DFT results

the aqueous cleavage of the Si-O bond of SiF3-OSiH3 (a cluster model of SiO2) by acid hydrolysis with H3O⁺, 4 further explicit waters, etchant at 1 mol/L, associative path
functional: ωB97M-V/C-PCM//B3LYP-D4
remark: this method missed its lab check; probably too high, as the hydronium must stay beside the bond
Δ‡G at 25 °C (greatest increase from the reactants or any preceding local minimum): 68.6 kJ/mol
log10 of the reaction rate per bond in 1/s from the Eyring equation at 25 °C with 1 M etchant: 0.8